First-principles data

With rev-vdW-DF2//r²SCAN+rVV10, we obtain for the reaction HF(g) → HF(surface, split or whole) on amine-functionalized monoclinic HfO2(001) with 3.8 NH2/nm² and 3.8 OH/nm², both in bridging sites, after HF adsorption at 5.7 molecules/nm² (1.05 nm² surface cell) (remark: not checked against measurements; a rebuilt layer, which a real surface needn't reach; the starting surface has a lower form) a mean reaction energy between zero coverage and this coverage of -1.73 eV and an average reaction energy from 3.8 per nm² to this coverage of -0.95 eV. With GGA-PBEsol, we obtain for atomic site-swapping disorder in titanium monosilicide (TiSi) (space group Pnma) (LRO parameter η = 0.50 (η = 1 perfectly ordered, η = 0 random), spins initialized parallel) (remark: the lattice partly rebuilt itself on relaxing; a cell changed shape, which a film might not allow; relaxed without spin) a mean absolute local magnetic moment of 0.00 μB and a largest local magnetic moment magnitude of 0.00 μB. With r²SCAN ΔSCF on r²SCAN+rVV10 geometries, we obtain for a surface Ti atom (bonded to H and 8 Si, and to C of the adsorbate; level with the adsorbate-free surface's top heavy atom; one of 2 alike) beside intact adsorbed Ti(OiPr)4 on bare, unpassivated (001) surface of the C54 polymorph of TiSi2 (adsorbate coverage of 0.64 per nm²) (remark: its lab check passed, but had no case like this; the thin slab distorts; the surface is metastable, as it has a lower form; its calibration, in a metal, may not carry over) a Ti 2p3/2 core-level binding energy relative to EF (calibrated against one experimental peak) of 453.79 eV. With HSE06 on r²SCAN geometries, we obtain for an O atom (bonded to 1 In and 2 Ga at 1.80 to 2.16 Å) in amorphous InGaO_x (In/Ga = 1/5) (non-defective cell, melt-quench realization 5) (remark: such values missed their lab check; a learned potential made the glass) a ¹⁷O NMR quadrupolar coupling parameter C_Q of 5.24 MHz. Calculations on polar orthorhombic (Pca21) HfO2 with Gd on 6.25% of the cation sites and compensating vacancies on 1.56% of the O sites ((111) film at -2% biaxial strain, one quasi-random Hf30Gd2O63 cell, lowest unconstrained path found for polarization reversal in 32 formula units) with r²SCAN (remark: not checked against measurements) yield a ΔEsw (switching barrier) of 39.4 meV per formula unit. With PBEsol on HSE06 geometries, we obtain for the Hf-Hf pair (Hf(Si)–Hf(Si)) in beta-trisilicon tetranitride (space group P63/m) (charge -1, spin 1/2, about C1 symmetry, nucleus: Si with 4 N at 1.67 to 1.77 Å, 3.07 Å from the atom with the most spin) a net spin within the atom's Voronoi cell of 0.009 electrons. Calculations on an O atom (bonded to 2 In and 2 Zn; 3.29 Å from the defect) at an O vacancy (charge 0; the missing O was bonded to 1 In and 3 Zn; nearest metals Zn at 1.9 Å, In at 2.2 Å, Zn at 2.3 Å, Zn at 2.3 Å and In at 3.3 Å) in amorphous InZnO_x (In/Zn = 2/1) with r²SCAN (remark: such values missed their lab check; a learned potential made the glass; includes a lasting rearrangement of the glass) yield a ¹⁷O NMR quadrupolar coupling parameter C_Q of 1.61 MHz and a quadrupolar asymmetry of 0.28. Calculations on gaseous Zr(OMe)4 (name: tetramethoxozirconium) with binary-encounter-Bethe (BEB) theory on G0W0 levels//ωB97X-D3(BJ) (remark: not checked against measurements) yield an ionization rate constant Kiz for Maxwellian electrons at Te = 2 eV of 5.5e-16 m³/s, an ionization rate constant Kiz for Maxwellian electrons at Te = 3 eV of 4.6e-15 m³/s, an ionization rate constant Kiz for Maxwellian electrons at Te = 5 eV of 3e-14 m³/s and an ionization rate constant Kiz for Maxwellian electrons at Te = 10 eV of 1.6e-13 m³/s. Calculations on an O dangling bond (backed by one Si) with added F near the interface of SiO2 on Si(001) (model 3) (5.4 Å into the a-SiO2 from interface 1) with HSE06 (remark: one site in one model; the passivant doesn't stay bonded at the defect; the defect moves or rebonds away from this site) yield a total spin magnetic moment (q = -1) of 1 μB, a d(F–Si), shortest bond of the F atom, q = -1 of 1.671 angstrom, an intrinsic atomic orbital (IAO) partial charge of F in charge state -1 of -0.60 e and a highest Hirshfeld atomic spin density, on O, q = -1 of 0.82 μB. With r²SCAN, we obtain for an O atom (bonded to 1 In and 2 Ga; 3.28 Å from the defect) at an O vacancy holding one H (charge -1; as H on metal; the missing O was bonded to 3 Ga; nearest metals Ga at 1.6 Å, Ga at 2.1 Å, Ga at 2.9 Å, In at 3.1 Å and In at 3.4 Å) in amorphous InGaO_x (In/Ga = 1/2) (remark: such values missed their lab check; a learned potential made the glass; metals trap two of the electrons, and in HSE06 such forms are almost never as stable as charge +1; includes a lasting rearrangement of the glass) a ¹⁷O NMR quadrupolar coupling parameter C_Q of 4.11 MHz and a quadrupolar asymmetry of 0.31. With HSE06 on r²SCAN geometries, we obtain for an In atom (bonded to 6 O; 2.83 Å from the defect) at an O vacancy holding two H (charge +2; as one H on metal and a hydroxyl; the missing O was bonded to 1 In and 2 Ga; nearest metals Ga at 1.8 Å, Ga at 2.0 Å, In at 2.6 Å, In at 3.3 Å and In at 3.3 Å) in amorphous InGaO_x (In/Ga = 2/1) (remark: such values missed their lab check, which had only other elements; a learned potential made the glass; includes a lasting rearrangement of the glass) a C_Q(¹¹⁵In) of -198 MHz. Calculations on a C atom (bonded to 2 C and O) of intact adsorbed hexafluoroacetylacetone (enol) on clean Ge(100)-p(2×2) surface with asymmetric dimers (adsorbate coverage of 0.78 per nm²) with PBEsol ΔSCF on r²SCAN+rVV10 geometries (remark: its lab check passed, but had no case like this; less sure, as electrons probably drifted into a level that the hole pulls down) yield a C 1s core-level binding energy (CLBE, from the surface's pre-adsorption vacuum level, aligned to one measured peak) of 290.89 eV.